First-principles data

When MoIr5 in Cmmm (at 12 GPa) is calculated with DFT-PBEsol, the lowest optical phonon frequency at Γ (imaginary shown as negative) is 120.4 cm⁻¹.
We ran MACE-MPA-0 (machine-learned potential) on Ti2Ta2GeSi in P4mm (cell parameters taken from Zr2Ti2GeSi) and found that its lowest optical phonon frequency at Γ (imaginary shown as negative) is 46.69 cm⁻¹.
When GaAgZr2 in P4/mmm is calculated with HISS, the D(E) averaged from about 0.2 eV below to about 0.2 eV above EF is 0.721 states/eV per atom and the mean carrier speed at the Fermi energy is 4.231 10⁵ m/s.
We ran DFT-PBEsol on CsK3S2 in P-4m2 and found that its atomic volume is 35.3 A^3/atom.
We ran DFT-PBEsol on Co2PdPt5 in I4/mmm and found that its bulk modulus is 257 GPa.
We ran DFT (LDA) on PdZnSc2 in Fm-3m and found that its atomic volume is 17.0 A^3/atom.
We ran DFT-PBEsol on Ga2Ag2STe3 in C2 (external pressure of 4.5 GPa) and found that its atomic volume is 24.9 A^3/atom.
We ran MACE-MPA-0 (machine-learned potential) on RuLaGe in P63/mmc and found that its atomic volume is 22.4 A^3/atom.
We ran DFT-PBEsol on In2Tl2RbCs3Te4 in Pm and found that its bulk modulus is 15 GPa.
We ran WC on Ni3Nb in Pm-3m (remark: doubtful: the smearing may have much effect on the result) and found that its net magnetic moment μ is 0.00 μ_B/atom.
We ran WC on NiPdZn2As2 in P-4m2 and found that its formation enthalpy is -0.26 eV/atom.
We ran SG4 on In3CdBa in I-4m2 (+2% strain applied along the [100] axis) and found that its D(E) averaged from about 0.2 eV below to about 0.2 eV above EF is 0.374 states/eV per atom.
We ran HSE06+D3(BJ) on Sn3Hf2S4Se6 in P3m1 and found that its calculated lowest direct bandgap is 1.652 eV and its directional harmonic mean hole mass ⟨1/mh*⟩⁻¹ is 0.293 mₑ.
We ran HISS on zinc aluminum selenide in P-42m (+0.75% strain applied along the [110] axis) and found that its calculated bandgap energy is 3.55 eV. When unstrained ZnAl2Se4 (I-4) is measured, the band gap is 3.68 eV (single crystal, 10 K, direct, from A exciton series limit, E||c, excitonic reflection spectra).
When WTa5 in P4/mmm is calculated with r²SCAN+SOC, the D(E) averaged from about 0.2 eV below to about 0.2 eV above EF is 1.123 states/eV per atom.
When c-zirconium(IV) nitride in I-43d (+1% equibiaxial strain in (110)) is calculated with hybrid DFT (HSE06), the ρ_calc is 7.066 g/cc, the average distance from each atom to its closest neighbor is 2.199 angstrom, the minimum distance from N to its nearest neighbors is 2.199 angstrom, the longest N bond length in the first coordination shell is 2.675 angstrom and the out-of-plane strain ε⊥ for the (110) orientation is -0.640 %. Experiment gives unstrained Zr3N4 (cubic (c-Zr3N4), I-43d) a density of 7.15 g/cm³.
When Y2CdO4 in Cmcm is calculated with PBEsol+U, the CBM effective mass is 0.37 mₑ.
When Mo8Ta in I4/mmm (+0.75% shear, axes [001] and [100]) is calculated with r²SCAN+D3(BJ)-ATM, the D(E) averaged from about 0.2 eV below to about 0.2 eV above EF is 0.482 states/eV per atom, the strain-induced change in total energy is 0.283 meV atom⁻¹ and the σ_shear is 0.781 GPa.
We ran PET-OMat-S (machine-learned potential) on AlZnPSe in R3m and found that its bulk modulus is 68 GPa.
When Ag4AuSn in C2 (-3.6% uniaxial strain along [001]) is calculated with DFT-PBEsol, the atomic volume is 17.5 A^3/atom.
When Cu2Zr2GeSiP2 in P-4m2 is calculated with MN12-SX, the D(E) averaged from about 0.2 eV below to about 0.2 eV above EF is 0.079 states/eV per atom.
We ran BEEF-vdW on SnAu2MgSSe3 in Cm (remark: doubtful: the gap is so narrow that the bands may be inverted) and found that its CBM effective mass is 0.23 mₑ.
We ran hybrid DFT (HSE06) on germanium disulfide in P3121 (+1.5% equibiaxial strain in (0001)) and found that its calculated bandgap energy is 3.01 eV. Measurements on unstrained GeS2 (phase not stated) find a band gap of 3.4 eV.
When ZnMg3Se4 in P-43m is calculated with DFT-PBEsol, the static k value is 8.0.
We ran DFT-PBEsol on CuPb2O4 in I4/mmm and found that its D(E) averaged from about 0.2 eV below to about 0.2 eV above EF is 0.403 states/eV per atom, its modulus of rigidity (Hill average) is 49.64 GPa, its Hill-averaged Young's modulus is 132.6 GPa, its C11 is 209.4 GPa, its C12 is 88.68 GPa and its C13 is 96.18 GPa.
We ran DFT (r2SCAN) on MoZr5 in C2/m and found that its lowest optical phonon frequency at Γ (imaginary shown as negative) is -32.69 cm⁻¹.
When Al3GaP3Sb in Amm2 is calculated with vdW-DF-cx, the atomic volume is 22.5 A^3/atom.
When Ca2Cu3Sn in R-3m is calculated with DFT (r2SCAN), the D(E) averaged from about 0.2 eV below to about 0.2 eV above EF is 0.435 states/eV per atom, the orientationally averaged unscreened plasma frequency is 4.881 eV, the ωp (basal plane) is 4.379 eV, the ωp ∥ c is 5.754 eV, the (ρλ)_avg over directions is 14.40 10⁻¹⁶ Ω m² and the resistivity–mean free path product in the basal plane is 16.97 10⁻¹⁶ Ω m².
When RbKI2O6 in Pm is calculated with MACE-MPA-0 (machine-learned potential), the atomic volume is 19.5 A^3/atom.
We ran PBE0 on Li4Se3S in P3m1 (remark: without LO-TO splitting) and found that its highest optical phonon frequency at Γ is 378 cm⁻¹.
When Au2In2PbSb in R3m is calculated with SevenNet-l3i5 (machine-learned potential), the modulus of rigidity (Hill average) is 6.21 GPa, the Hill-averaged Young's modulus is 17.83 GPa, the C11 is 57.53 GPa, the C12 is 42.71 GPa, the C13 is 41.47 GPa and the C33 is 48.02 GPa.
We ran r²SCAN+D3(BJ) on SrMg5Pd2 in Immm and found that its atomic volume is 22.3 A^3/atom.